DFT results

H atom transfer from adsorbed CH3N(CH2)CH2 to the Al-terminated Ni2Al3(10-11) surface, leaving CH3N(CH)CH2* was studied in optB88-vdW//rev-vdW-DF2 (remark: the same calculation in rev-vdW-DF2 missed its lab check), where its transition-state energy relative to the adsorbed reactant equals 1.26 eV.

an unsupported 6-cation-layer ZrO2 (101) slab cleaved from the tetragonal P42/nmc phase (indexed on a 3.6 × 3.6 × 5.2 Å cell, with 2 H2O taken up on each face, doped with 2 La for Zr and 1 O vacancy per 45 Å² cell, dopants in the second cation layer) was studied in one-shot HSE06 on r2SCAN+rVV10 orbitals and geometries (remark: the same calculation in r2SCAN+rVV10 missed its lab check; includes a lasting rearrangement of the host), where its relative energy of La at this site vs. the film center (negative if more stable here) equals -0.222 eV per La.

Within DFT-HSE06, Na at an interstitial site in C-type La2O3 (remark: r2SCAN misplaces the host's 4f levels; a lower state may be missing; a less sure level; may be too shallow; the host's gap may be too narrow; this method missed its lab check) is found to have a (0/+1) defect level above the top of the valence band of 4.49 eV and a (0/+1) defect level below the bottom of the conduction band of 0.45 eV.

Within DFT-r2SCAN, a Ga atom (bonded to 4 O; 3.77 Å from the defect) at an O vacancy (charge +2; the missing O was bonded to 2 Ga and 1 Zn; nearest metals Ga at 1.7 Å, Ga at 2.0 Å, Zn at 2.3 Å, Ga at 2.6 Å and Ga at 2.7 Å) in amorphous oxide of Ga and Zn in the atomic ratio 1:1 (remark: not checked against measurements; a learned potential made the glass; without the cell's charged background, about 0.2 eV higher per unit of positive charge; with the core hole its sign may differ) is found to have a ΔEB(Ga 1s, initial state) with respect to the pristine-film Ga average of 0.28 eV and a Ga 1s binding energy shift in the initial-state approximation, relative to the same atom without the defect of 0.41 eV.

Within PBE0-D3(BJ)/SMD//B3LYP-D4, the reaction of HCl with In(OH)2(H2O)–NH2 (model compound for InN) that cleaves the In–N linkage in aqueous solution (extra explicit H2O: 3, etchant: 1 mol/L, preassociated, pathway: metal binds incoming ligand first) (remark: this method missed its lab check; the change with temperature is unreliable; the metal has fewer neighbors than in many solids, so may react far more easily than its film; the metal may hold too few waters; ωB97M-V's barriers on metals are below measured ones) is found to have a log₁₀(k_TST/s⁻¹) per bond (80 °C, [preassociated etchant] = 1 M) of 5.7.

Within optB88-vdW//rev-vdW-DF2, bond cleavage in TiCl4* giving TiCl3* + Cl* on Si-terminated C54-TiSi2(111) after preadsorption of 17.6 H atoms nm⁻² (surface cell area 1.36 nm²) (remark: the same calculation in rev-vdW-DF2 missed its lab check on clean surfaces' barriers; the layer has a lower arrangement that the search missed; the barrier may be too high, as the path starts above the reactants' lowest state; the surface itself rearranges; the search may have missed a lower arrangement of the layer; may include a further rebuilding of the surface) is found to have a saddle-point energy with respect to the gaseous reactant of 0.26 eV.

Within DFT-r2SCAN, a Li-for-Zn substitution complexed with a N-for-O substitution in zincite (ZnO) (energetically preferred configuration in each charge state) (remark: not checked against measurements) is found to have a ΔV_rel (q = -1, EF = EV) of -1.7 Å³, a charge-state -1 relaxation volume, Fermi level pinned to the conduction band edge of -3.4 Å³, a change in formation energy per unit tensile biaxial strain in the (001) plane for charge state -1 with the Fermi level at the valence band maximum of -5 meV/% and a strain derivative of the defect formation energy under uniaxial tension along [100], charge state -1, Fermi level at the VBM of -1 meV/%.

Within LAK on r2SCAN geometries, a Zn atom (bonded to 3 O; 3.92 Å from the defect) at an O vacancy (charge 0; the missing O was bonded to 2 In and 2 Zn; nearest metals Zn at 1.5 Å, Zn at 1.6 Å, In at 2.3 Å, In at 2.6 Å and Zn at 2.9 Å) in amorphous In-Zn oxide (In:Zn = 1:2) (remark: such values missed their lab check; a learned potential made the glass) is found to have a ⁶⁷Zn quadrupolar coupling constant C_Q of 52.8 MHz.

Within rev-vdW-DF2, ML HfS2 atop polar ML CuInP2Se6 (√3×√3 on 1×1, 30° twist, polar layer lattice-matched by strain, its polarization P directed away from HfS2, contact at its Cu-free surface) (remark: not checked against measurements; sensitive to the choice of valence shells) is found to have an Eb of 19.19 meV/Å² and a d_int (distance between the layers' facing atomic planes) of 3.070 Å.

Within rev-vdW-DF2, an ordered monolayer of the sulfonic acid C12H26O3S (R-SO3H → RSO3* + H*, R = dodecyl, H* on a surface anion) on clean (10-10) facet of AlN (molecules packed at 2.59 per nm², 2 to a cell) (remark: this kind of calculation missed its lab check) is found to have an adlayer thickness from the outermost atom of the uncoated surface to that of the adsorbates, disregarding hydrogen of 10.2 Å.

A Be-for-C substitution in Si2CN4 (space group Aea2) was studied in DFT-HSE06 (remark: the host's gap may be too narrow), where its (+3/+4) defect level above the top of the valence band equals 0.73 eV, its (+3/+4) defect level below the bottom of the conduction band equals 5.05 eV, its (-1/0) defect level above the top of the valence band equals 2.14 eV, its (-1/0) defect level below the bottom of the conduction band equals 3.64 eV, its (-2/-1) defect level above the top of the valence band equals 2.94 eV and its (-2/-1) defect level below the bottom of the conduction band equals 2.84 eV.

Within DFT (LDA), polar orthorhombic (Pca21) HfO2 with La on 12.5% of the cation sites and compensating vacancies on 3.12% of the O sites ((001) film at 0% biaxial strain, one quasi-random Hf28La4O62 cell, uniform polarization reversal with oxygen crossing the cation planes, through Pbcm) (remark: not checked against measurements; includes an atom's hop to another site) is found to have a polarization reversal barrier of 187.3 meV per formula unit, a reaction energy of polarization switching, E_final − E_initial, without dopant rearrangement of 55.5 meV per formula unit and a spontaneous polarization Ps (half the switched charge along c) of 75.2 μC/cm².

Within DFT-r2SCAN, (0001) cleavage through a layer of interstitial H in SiC (space group P63mc) (4H polytype, H coverage 6.1 nm⁻² (1 per 2 primitive cells of the plane), neutral cell, cleaved between atomic planes 1.89 Å apart, Si-terminated on one side and C-terminated on the other) is found to have a decohesion energy without relaxation at a separation of 0.25 Å beyond the equilibrium interplanar spacing of 0.332 J/m^2, a decohesion energy without relaxation at a separation of 0.45 Å beyond the equilibrium interplanar spacing of 0.828 J/m^2, a decohesion energy without relaxation at a separation of 0.5 Å beyond the equilibrium interplanar spacing of 0.961 J/m^2, a decohesion energy without relaxation at a separation of 0.65 Å beyond the equilibrium interplanar spacing of 1.354 J/m^2, a decohesion energy without relaxation at a separation of 0.9 Å beyond the equilibrium interplanar spacing of 1.946 J/m^2 and a decohesion energy without relaxation at a separation of 1.4 Å beyond the equilibrium interplanar spacing of 2.767 J/m^2.

Within r2SCAN+rVV10 on rescaled r2SCAN geometries, F diffusing interstitially in Re (space group P63/mmc) (remark: not checked against measurements; reaching this path from the most stable site may cost more) is found to have an Em along [001] (no ZPE) of 0.94 eV and a migration energy Em along [001] including r2SCAN ZPE of 0.92 eV.

Within DFT-HSE06, a C-for-Se substitution in ordered Mg0.125Zn0.875Se (space group F-43m) (ordered alloy, 16e site, 3 Zn + 1 Mg neighbours at a mean 2.47 Å) is found to have a lowest charge state that is stable of -2 e.

Within PBEsol on rescaled r2SCAN geometries, the Ti-F pair (Ti on Cu's site and F on Cu's site) in Cu (space group Fm-3m) (108-site supercell) (remark: not checked against measurements; only an order of magnitude, with no vibrational entropy) is found to have a log₁₀ K_pair at 100 °C (dilute-limit equilibrium ratio of pair concentration to the product of isolated-solute concentrations, all per host atom) of 10.4 and a log₁₀ K_pair at 400 °C (dilute-limit equilibrium ratio of pair concentration to the product of isolated-solute concentrations, all per host atom) of 5.7.